DFT results

compound & system & functional & remark & result \\
\hline
hydroxylated monoclinic-phase ZrO$_{2}$($\bar{1}$11) slab with 2.3 on-top OH, 2.3 bridging OH and 2.3 H$_{2}$O per nm² & reaction O-H* + InMe3 → O-InMe2* + CH4 (first ligand exchange), 1.33 nm² surface cell & HSE06-D3(BJ)//r2SCAN+rVV10 & r2SCAN+rVV10 missed its lab check on barriers & relative energy of the transition state (zero = separated reactants) -0.47 eV; reverse activation energy from the adsorbed products 2.00 eV \\
fluorosilicate glass (SiOF) with 7% F (modelled as Si36F8O68) & reaction Si-O + H2S → Si-SH + H-O of one molecule with one Si-O bond, mean over 3 typical bonds & r2SCAN+rVV10 & barely checked against measurements; the glass is a bond-switching model; probably about 0.2 eV too low, to judge by coupled cluster on molecules; at some sites the attacked bond doesn't fully break & reaction barrier measured from the free molecule and the empty glass 2.11 eV; activation energy E$_{a}$ from the lowest-energy pre-reaction state at the bond 2.33 eV \\
Br-terminated Ge(100)-(2×1), one Br per dimer atom & etch step (*Ge)2(*GeBr)GeBr + Br(g) → Ge-Br-Ge, with the radical bridging the two atoms whose bond has parted (Br• breaking the Ge-Ge dimer bond), 1.28 nm² surface cell & rev-vdW-DF2//r2SCAN+rVV10 & r2SCAN+rVV10 missed its lab check on barriers; a barrierless path may exist; semilocal DFT tends to lower or remove radicals' barriers; the saddle may be that of another motion; without the halogen atom's spin-orbit coupling & apparent activation barrier relative to the separated reactants -0.38 eV \\
amorphous LaAlO3 & reaction Al-O + H2O → Al-OH + H-O of one molecule with one Al-O bond, at one 1.73 Å bond picked as typical, with the attacked Al bonded to 4 O, and the leaving O to 2 Al and 2 La at angles of 84°, 118° and 131° to the bond & PBE0-D3(BJ) on r2SCAN+rVV10 geometries & barely checked against measurements; a learned potential made the glass; other bonds change too; probably about 0.2 eV too low, to judge by coupled cluster on molecules; the search is unsure in glasses with a metal; the attacked bond doesn't fully break & reaction barrier measured from the free molecule and the empty glass 1.08 eV \\
amorphous-phase GeSe & reaction Ge-Se + NH3 → Ge-NH2 + H-Se of one molecule with one Ge-Se bond, attack on Ge bonded to 2 Se and 2 Ge, at one 2.43 Å bond chosen for a low-energy TS, the leaving Se linking 2 Ge at 94° & r2SCAN on r2SCAN+rVV10 geometries & barely checked against measurements; a learned potential made the glass; probably about 0.2 eV too low, to judge by coupled cluster on molecules; the highest of 2 saddles & reaction barrier measured from the free molecule and the empty glass 1.30 eV; activation energy E$_{a}$ from the lowest-energy pre-reaction state at the bond 1.40 eV \\
organosilicate glass (SiCOH) in porous form (methyl:Si = 2:3, cell formula Si$_{27}$C$_{18}$O$_{45}$H$_{54}$) & reaction Si-CH3 + CH3OH → Si-OCH3 + CH4 of one molecule with one Si-CH3 bond, lowest obtained in a survey of bonds of the same type & r2SCAN+rVV10 & barely checked against measurements; the glass is a bond-switching model; probably about 0.2 eV too low, to judge by coupled cluster on molecules & reaction barrier measured from the free molecule and the empty glass 1.47 eV \\
SiOₓ (amorphous, x = 1.75, cell formula Si$_{40}$O$_{70}$) & reaction Si-O + HCl → Si-Cl + H-O of one molecule with one Si-O bond, single typical site: bond length 1.62 Å, Si under attack with 4 O neighbors, departing O with 2 Si neighbors and a bond angle of 127° & rev-vdW-DF2 on r2SCAN+rVV10 geometries & barely checked against measurements; the glass is a bond-switching model; probably about 0.2 eV too low, to judge by coupled cluster on molecules & reaction barrier measured from the free molecule and the empty glass 1.62 eV; activation energy E$_{a}$ from the lowest-energy pre-reaction state at the bond 1.76 eV \\
amorphous-phase GeSe$_{2}$ & reaction Se-Se + H2S → Se-SH + H-Se of one molecule with one Se-Se bond, at one typical 2.35 Å bond, attacked Se bonded to 1 Se and 1 Ge, leaving Se bonded to 1 Se and 1 Ge at 94° to the bond & r2SCAN+rVV10 & barely checked against measurements; a learned potential made the glass; probably about 0.2 eV too low, to judge by coupled cluster on molecules; the highest of 2 saddles; leaves out any barrier to the bond's final parting; a higher saddle may lie on the way & reaction barrier measured from the free molecule and the empty glass 1.19 eV; activation energy E$_{a}$ from the lowest-energy pre-reaction state at the bond 1.53 eV \\